Computed values

ωB97M-V//ωB97X-D3(BJ) predicts that gaseous MoF2(NH2) (name: amidodifluoromolybdenum) has a Mo 4d character of the vertically ionized orbital of 79 %, a F 2p character of the vertically ionized orbital of 18 % and a root-mean-square radius of the orbital emptied on vertical ionisation of 1.2 Å. HSE06-D3(BJ)//r2SCAN+rVV10 predicts that the ligand transfer F* + AlCl(CH3)2 → Cl* + AlF(CH3)2, which hands Cl to a top Hf atom (originally bonded to 6 F) on HfF4(100) slab (surface unit cell of 1.52 nm²) (remark: r2SCAN+rVV10 missed its lab check on barriers; a higher saddle may lie on the way; a lower path may exist) has an intrinsic activation energy (relative to the adsorbed reactant) of 0.29 eV, a transition-state energy vs. reactants at infinite separation of -1.45 eV, a reverse barrier from the adsorbed products of 0.24 eV and an E_a,overall (largest rise from any state to a later one, incl. desorption) of 1.74 eV. transition-state theory on HSE06-D3(BJ)//r2SCAN+rVV10 predicts that the reaction Ru(EtCp)2 → C14H17Ru* + H* (by C-H scission, and then H2O leaves to the gas; Ru(EtCp)2 = bis(ethylcyclopentadienyl)ruthenium) at a full inhibitor layer of acetylacetone (enol) (bound by Hacac + OH* → C5H7O2* + H2O; 2.8 per nm²), less one molecule per cell, on Cu2O(100) model of the Cu native oxide, with 5.6 bridging OH sites per nm² (1.43 nm² surface unit cell, gas-phase pressure of 10 Pa) (remark: not checked against measurements; with estimated vibrations) has a log10(r_net / s⁻¹) per site at 150 °C, competing reactions neglected of -7.1, a log10(r_net / s⁻¹) per site at 250 °C, competing reactions neglected of -6.0 and a log10(r_net / s⁻¹) per site at 350 °C, competing reactions neglected of -5.1. collision-limit rate theory on ωB97M-V//ωB97X-D3(BJ) gives the vapor-phase conversion of ScCl3 to Sc(N(CH3)2)Cl2 by ligand exchange with SiH3N(CH3)2 (byproduct SiH3Cl) (remark: not checked against measurements; no saddle was found, and the real rate may be far lower; the pair may be trapped as a complex) an upper bound on log10(reaction probability per collision) at 100 °C (high-pressure limit) of -5.9, an upper bound on log10(reaction probability per collision) at 200 °C (high-pressure limit) of -4.8, an upper bound on log10(reaction probability per collision) at 300 °C (high-pressure limit) of -4.0 and an upper bound on log10(reaction probability per collision) at 400 °C (high-pressure limit) of -3.5. HSE06 (relaxed in HSE06) + transition-state theory with r2SCAN prefactors gives oxygen vacancy in amorphous In–Ga–Zn–O (In:Ga:Zn = 3:1:2) (168-atom model no. 6) (remark: a learned potential made the glass; not checked against measurements; corrected for the glass's own relaxation; a lower path may be missing) a defect diffusivity at 100 °C in charge state +2, as log10(D in cm²/s) of -20.7, a defect diffusivity at 200 °C in charge state +2, as log10(D in cm²/s) of -16.5, a defect diffusivity at 300 °C in charge state +2, as log10(D in cm²/s) of -13.8 and a defect diffusivity at 400 °C in charge state +2, as log10(D in cm²/s) of -11.9. rev-vdW-DF2 predicts that Si2H6* → 2 SiH3* on Cl-precovered Rh(111) (6.0 Cl/nm²) (1.01 nm² surface supercell) (remark: this method missed its lab check on clean surfaces' barriers; the path may rise further; only an estimate, as no saddle converged; further bonds break past the saddle) has a transition-state energy referenced to the vapour-phase reactant of -0.32 eV. r2SCAN ΔSCF on r2SCAN+rVV10 geometries gives a Hf atom (bonded to 3 N and 5 C, and to 2 O of the surface) of intact adsorbed HfCp(NMe2)3 on bare monoclinic HfO2(-111) (coverage 0.76 per nm²) (remark: its lab check passed, but had no case like this; its calibration, in a metal, may not carry over; less sure for a transition metal in a compound) a binding energy E_b of the hafnium 4f7/2 level with respect to the vacuum level of the surface without adsorbates (calibrated to one measured line) of 21.17 eV. ωB97X-D3(BJ) gives gaseous TiMeF⁺ (doublet, cation of: fluoro(methyl)titanium) a R_Ti–C of 2.004 Å, a R_Ti–F of 1.725 Å and an angle C-Ti-F of 119 degrees. DFT-r2SCAN predicts that the fcc Cu(111)/TiN(111)/fcc Cu(111) junction with 3 atomic layers of N-terminated rock-salt TiN (stack listed bottom to top, 13:9:13 surface unit cells, maximum strain 1%, twist between close-packed rows of successive crystals 14° then 14°, leads aligned) (remark: this method missed its lab check; an idealized interface) has an interfacial adhesion energy of the top Cu on TiN of 3.61 J/m^2. DFT (LDA) predicts that perovskite SrHfO3 with 1 Mg for Hf and 2 La for Sr in 8 formula units (lowest arrangement found, stress-free, space group P1, pseudocubic axes a ≤ b ≤ c) (remark: not checked against measurements) has an a of 4.019 Å, a lattice parameter b of 4.027 Å, a c-axis lattice constant of 4.027 Å, a unit-cell volume per formula unit (V/Z) of 65.17 Å³, an average inter-octahedral bond angle at the shared anions of 153.9 degrees and a max. cell-angle deviation from 90° of 0.7 degrees. RPBE gives Co_5 cluster on uncovered β-Mo2N(001) (unreacted with the surface) (remark: the same calculation in r2SCAN+rVV10 missed its lab check; rests on an intact structure that is metastable against reacting with the surface) an energy of the heaped or upright form less the flat-lying form of -0.21 eV. PBE0-D3(BJ)//ωB97X-D3(BJ) gives the gas-phase ion-pair formation e⁻ + NMe3 → NMe2⁺ + CH3⁻ + e⁻ (parent molecule: trimethylamine) (remark: not checked against measurements; a ground state's spin is unsure; the ion is taken intact, though it has a lower isomer) a thermochemical reaction threshold ΔE(0 K) of 11.92 eV.